Computed values

Q: What does harmonic transition-state theory on rev-vdW-DF2 give for the decomposition of surface-bound CH₂C(CH)OH to surface-bound CH₂C(CH)O and hydrogen adatom on Ru(101̄5) (remark: this method missed its lab check on barriers)?
A: The log10 of the forward rate coefficient in s⁻¹ at 200 °C is 10.4, the log10 of the forward rate coefficient in s⁻¹ at 300 °C is 10.9, the log10 of the forward rate coefficient in s⁻¹ at 400 °C is 11.2 and the common logarithm of the rate constant of the back reaction in s⁻¹ per site, at 300 °C and unit coverages is 2.4.

Q: What does r2SCAN+rVV10 give for Fe replacing Cd (FeCd) in wurtzite CdS?
A: The nearest-neighbour distance dNN of Fe (neighbour: S), charge 0 is 2.35 angstrom and the Fe displacement from the ideal lattice site, charge state 0 is 0.02 angstrom.

Task: estimate the GGA-PBEsol result for polar orthorhombic (Pca21) ZrO₂ with 6.25% Ce on the cation sites, the dopants filling adjacent cation planes in turn, normal to the b axis (stress-free, Zr30Ce2O64 cell, uniform polarization reversal through the tetragonal structure) (remark: not checked against measurements).
Answer: ferroelectric switching barrier 32.3 meV per formula unit, energy of the polarization-reversed state with respect to the starting state, for a fixed dopant arrangement -0.1 meV per formula unit and c-axis spontaneous polarization, half the polarization change on switching 51.7 μC/cm²

Q: What does r2SCAN+rVV10 give for initially bare anatase TiO2(101), after replacing 1.7 O per nm² by S (1.16 nm² cell)?
A: The mean Bader charge before modification of surface Ti bonded to 1 S of the added atoms is 2.31 e, the mean net atomic charge (Bader) after modification, surface Ti with 1 added S neighbours is 2.21 e, the mean Ti–O back-bond length before modification, for back bonds that stay intact, surface Ti bonded to 1 of the added S is 1.971 angstrom and the mean Ti–O back-bond length after modification, intact back bonds of surface Ti bonded to 1 added S is 1.954 angstrom.

Q: What does HSE06 ΔSCF on r2SCAN geometries give for a metal with a share of the trapped electrons at interstitial H (charge -1; with two electrons trapped on metals) in amorphous Ga-Zn-O with Ga:Zn = 1:1 (remark: not checked against measurements; a learned potential made the glass; some sites may ionize in a larger cell; most sites include a lasting rearrangement of the glass; most sites are probably less stable than at charge +1)?
A: The site-to-site variation (1σ) in the Ga 2p core-level shift across the 6 sites where the atom in question is Ga is 0.34 eV and the site-to-site variation (1σ) in the Zn 2p core-level shift across the 10 sites where the atom in question is Zn is 0.45 eV.

Task: estimate the r2SCAN+rVV10 result for Ta(NMe2)5 adsorbed on 4H-SiC(0001), with one H on each top Si atom (coverage 1.02 per nm², intact) (remark: not checked against measurements).
Answer: ΔE_ads (negative means binding) -0.66 eV

Task: estimate the r2SCAN+rVV10 with HSE06 band edges result for Au replacing Sn (AuSn) in α-SnO in P4/nmm (remark: an unsure finite-size correction; spin-orbit coupling matters here, and is left out; less sure for a partly filled d or f shell; a charge may not be stable; this method missed its lab check).
Answer: (-2/-1) thermodynamic transition level above the valence band edge 0.19 eV and (-2/-1) thermodynamic transition level below the conduction band edge 0.08 eV

Q: What does r²SCAN give for an O atom (bonded to 1 In, 1 Ga and 2 Zn; 3.95 Å from the defect) at an O vacancy (charge +2; the missing O was bonded to 2 In, 1 Ga and 1 Zn; nearest metals Zn at 2.0 Å, In at 2.4 Å, Ga at 2.6 Å, In at 2.8 Å and Zn at 3.2 Å) in amorphous InGaZnO4 (cooled at 3 K/ps) (remark: not checked against measurements; a learned potential made the glass; without the cell's charged background, about 0.2 eV higher per unit of positive charge; with the core hole its sign may differ)?
A: The initial-state contribution to the O 1s binding energy shift from the average over O atoms in the defect-free film is 0.35 eV and the initial-state contribution to the O 1s binding energy shift, referenced to the same atom with no defect present is -0.03 eV.

Task: estimate the r2SCAN+rVV10 result for the band of the antisymmetric Si-Cl stretch of Cl bonded to Si (2 modes per cell) at the reacting site after the step SiCl2(g) + Cl* → SiCl3* (at a surface Ge atom next to Si) on Cl-capped (001) face of silicon with 2×1 periodicity (2.4 nm² cell) (remark: the product may have lower forms).
Answer: intensity-weighted mean harmonic frequency 588 cm⁻¹

Q: What does r2SCAN+rVV10 give for the band of the bend of CH bonded to three C (mixed with the umbrella of CH3 bonded to Si; 7 modes per cell) at the reacting site after the step C-H* + SiMe3(NMe2) → C-SiMe3* + HNMe2 on diamond(111), with one H on each top C atom (0.9 nm² cell) (remark: the product may have lower forms)?
A: The assigned motion's contribution to the vibrational band is 71 %.

Task: estimate the PBEsol ΔSCF on r2SCAN geometries result for the Si-Sn pair (SiHf–SnHf) in monoclinic HfO₂ (charge -2, atom: O with 1 Si at 1.66 Å, 1 Hf at 2.10 Å and 1 Sn at 2.42 Å, 1.7 Å from the defect) (remark: such values missed their lab check).
Answer: O 1s binding energy shift with respect to the corresponding site in the pristine bulk -0.04 eV and O 1s XPS chemical shift vs. the mean of all oxygen sites in the defect-free crystal -0.27 eV

Q: What does rev-vdW-DF2 give for CH₂CCHCCH on Al/Ir-terminated IrAl(110)?
A: The adsorption-induced change in zero-point energy is 0.1 eV, the sum of net atomic Bader charges over the adsorbate is -1.46 e, the adsorbate-induced work function change, one adsorbate per 1.02 nm² is -0.60 eV and the highest harmonic wavenumber of the adsorbate is 3066 cm⁻¹.

Q: What does r2SCAN ΔSCF on r2SCAN+rVV10 geometries give for a Cl atom (in C2H6ClSi; bonded to Si; accepting an H bond from O) of the adsorbed product of the step O-H* + SiMe3Cl → O-SiMe2Cl* + CH4 on amorphous SiO2 with 4.1 OH per nm² (coverage 0.69 per nm²) (remark: its lab check passed, but had no case like this; one small patch, and a learned potential made the glass; the surface is metastable, as it has a lower form; the product may have lower forms)?
A: The Cl 2p3/2 core-level binding energy (CLBE, from the surface's pre-adsorption vacuum level, aligned to one measured peak) is 205.66 eV.

Q: What does RPBE on r2SCAN+rVV10 geometries give for one zirconium atom on free-standing graphene with a six-atom hole (one ring) whose 6 rim atoms each carry one hydrogen atom (remark: the same calculation in r2SCAN+rVV10 missed its lab check; a site away from the opening is lower)?
A: The binding energy at the most stable site, relative to the free atom (positive = bound) is 1.88 eV and the energy of the lowest-energy site referenced to the adatom on the pristine sheet is -0.49 eV.

Q: What does HSE06 on r2SCAN geometries give for InP in F-43m (under a constant hydrostatic tension of 2 GPa, in shear on (111) along [11-2], other stresses relaxed, stress and strain counted from the hydrostatic state) (remark: not checked against measurements; another distortion may set in much earlier)?
A: The ideal shear strength (estimated at the r2SCAN peak strain) is 5.86 GPa.

Task: estimate the LAK on r2SCAN geometries result for an O atom (bonded to 4 In; 3.01 Å from the defect) at interstitial H (charge +1; as a hydroxyl; nearest metals In at 2.6 Å, In at 2.6 Å, In at 2.7 Å, In at 3.1 Å and In at 3.3 Å) in amorphous In2O3 (remark: such values missed their lab check; a learned potential made the glass).
Answer: ¹⁷O QCC (C_Q) -3.02 MHz

Q: What does r²SCAN give for Ge-doped layered hexagonal Al₀.₆₇Sc₀.₃₃N with charge-compensating cation vacancies (Ge on 6.25%, vacancies on 2.08% of cation sites), layers held flat (stress-free, one quasi-random Al28Sc16Ge3N48 cell) (remark: not checked against measurements)?
A: The a is 3.441 angstrom and the c lattice parameter is 4.304 angstrom.

Q: What does RPBE + Boltzmann transport give for Ti2AlN in P63/mmc (remark: the same calculation in r2SCAN missed its lab check)?
A: The electron-phonon resistivity at 295 K along [100] is 18.2 uOhm cm, the ρph along the c axis at 295 K is 25.3 uOhm cm and the direction-averaged phonon-limited resistivity at 295 K is 20.1 uOhm cm.

Task: estimate the optB88-vdW on rev-vdW-DF2 geometries result for an ordered monolayer of the phosphonic acid C4H11O3P (R-PO(OH)2 → RPO3H* + ½ H2, R = butyl) on adsorbate-free Mo(110) surface (remark: this kind of calculation missed its lab check).
Answer: surface density that minimises the energy per adsorbed molecule (3.58, 4.09 and 4.77 compared) 4.77 molecules/nm²

Q: What does r²SCAN give for a Ga atom (bonded to 5 O; 3.38 Å from the defect) at interstitial H (charge +1; as a hydroxyl; nearest metals Ga at 2.4 Å, Ga at 2.5 Å, Ga at 2.8 Å, Ga at 3.3 Å and Ga at 3.3 Å) in am-Ga₂O₃ (remark: such values missed their lab check; a learned potential made the glass; includes a lasting rearrangement of the glass)?
A: The ⁷¹Ga NMR quadrupolar coupling parameter C_Q is -21.1 MHz and the asymmetry parameter η of the electric field gradient tensor is 0.12.

Task: estimate the scalar-relativistic PBE0 result for a free pair of neutral nitrogen and ruthenium atoms (lowest electronic state found, relative to the separate atoms) (remark: not checked against measurements).
Answer: interaction potential at an internuclear distance of 1 Å 26.93 eV, interaction potential at an internuclear distance of 1.1 Å 11.89 eV, interaction potential at an internuclear distance of 1.2 Å 3.386 eV, interaction potential at an internuclear distance of 1.3 Å -1.273 eV and interaction potential at an internuclear distance of 1.4 Å -3.574 eV

Task: estimate the GGA-PBEsol result for Zn in an interstitial position (Znᵢ) in α-Al₂O₃ in R3̄c (charge +2).
Answer: d(Zn–O) for the 6 closest O atoms 2.00 angstrom, stretching force constant between zinc and each of its 6 nearest oxygen atoms 6.1 eV/Å², d(Zn–Al) for the 2 closest Al atoms 2.27 angstrom and stretching force constant between zinc and each of its 2 nearest aluminum atoms 10.1 eV/Å²

Task: estimate the PBE0-D3(BJ)//ωB97X-D3(BJ) result for the gas-phase addition reaction of MoO₂Cl₂ with SiH₂Cl₂ giving MoO(SiH₂ClO)Cl₃ (remark: not checked against measurements).
Answer: reaction enthalpy ΔHr (298 K) -19.8 kJ/mol

Q: What does LAK on r2SCAN geometries give for a Zn atom (bonded to 5 O; 3.99 Å from the defect) at an O vacancy holding one H (charge +1; as H on metal; the missing O was bonded to 3 In and 1 Zn; nearest metals Zn at 1.9 Å, In at 2.2 Å, In at 2.6 Å, In at 2.7 Å and Zn at 2.7 Å) in amorphous In-Zn oxide (In:Zn = 1:1) (remark: such values missed their lab check; a learned potential made the glass)?
A: The ⁶⁷Zn quadrupolar coupling constant C_Q is 23.1 MHz.

Task: estimate the r²SCAN result for a (010)-oriented orthorhombic TiSi₂ surface in Fddd (C54 structure, axes b < a < c, 16.7 Å slab, relaxed in the 1×1 cell, cut between atomic planes 1.20 Å apart, with Ti and Si outermost on both sides, for the Si atom 0.22 Å below the outermost atom).
Answer: atomic displacement along the outward surface normal from the bulk-truncated position -0.26 angstrom, displacement parallel to the surface from the ideal bulk site 0.38 angstrom, net Bader charge -0.61 e and closest Si–Si separation 2.395 angstrom

Task: estimate the r²SCAN result for a Zn atom (bonded to 4 O; 2.73 Å from the defect) at interstitial H (charge -1; as a hydroxyl; nearest metals Zn at 2.2 Å, Zn at 2.3 Å, In at 2.5 Å, Zn at 2.7 Å and Zn at 2.9 Å) in amorphous oxide with a metal composition of In:Ga:Zn = 1:1:4 (remark: such values missed their lab check; a learned potential made the glass; metals trap two of the electrons, and in HSE06 such forms are almost never as stable as charge +1; includes a lasting rearrangement of the glass).
Answer: ⁶⁷Zn quadrupolar coupling constant C_Q 27.1 MHz and asymmetry parameter η of the electric field gradient tensor 0.68

Q: What does ωB97M-V/SMD//B3LYP-D4 give for the second transition state in the aqueous cleavage of the Si-Si bond of SiF-Si at a corner of a ten-atom cage cut from silicon and capped with H, as on a (111) face (a cluster model of silicon) by water (3 further explicit waters, in pure water, associative path; at this point: Si-Si breaks and 2 H transfers)?
A: The Si(central)–Si(leaving) Wiberg index is 0.10, the IAO partial charge of the central Si is 1.08 e and the IAO charge on the leaving Si is -0.35 e.

Q: What does GGA-PBEsol give for the band of the Ga-F stretch of F bonded to Ga (3 modes per cell) on GaN(0001), with three F for every four top Ga atoms (1.0 nm² cell) (remark: the slab has an unscreened polarization field)?
A: The intensity-weighted mean harmonic frequency is 641 cm⁻¹.

Q: What does optB88-vdW//rev-vdW-DF2 give for the reaction AlH(acac)* → AlH* + acac* on Cu(111) (acac: acetylacetonate) (remark: this method puts whole depositions too far uphill)?
A: The reaction energy with each species adsorbed separately is 2.04 eV.

Q: What does scalar-relativistic r2SCAN give for a free pair of neutral helium and beryllium atoms (lowest electronic state found, spin-unrestricted)?
A: The ⟨S²⟩ value at R = 0.25 Å is 0.00, the ⟨S²⟩ value at R = 0.3 Å is 0.00, the ⟨S²⟩ value at R = 0.35 Å is 0.00, the ⟨S²⟩ value at R = 0.4 Å is 0.00, the ⟨S²⟩ value at R = 0.45 Å is 0.00 and the ⟨S²⟩ value at R = 0.5 Å is 0.00.

Q: What does ωB97M-V//ωB97X-D3(BJ) give for the NbBr + Br channel of gas-phase NbBr₂ dissociation (remark: not checked against measurements)?
A: The bond dissociation energy at 0 K is 4.23 eV.

Q: What does rev-vdW-DF2 + harmonic transition-state theory give for hydrogen outdiffusion at the rhodium (111) surface (the most weakly bound atom of an adsorbed layer of 10.6 H atoms/nm² (6 per cell), with the others left on the surface, from its most stable site 2.15 to 4.3 Å deep to that up to 2.15 Å deep, no tunneling) (remark: not checked against measurements)?
A: The decadic logarithm of the 200 °C rate coefficient in s⁻¹ is 7.3, the decadic logarithm of the 300 °C rate coefficient in s⁻¹ is 8.2 and the decadic logarithm of the 400 °C rate coefficient in s⁻¹ is 8.9.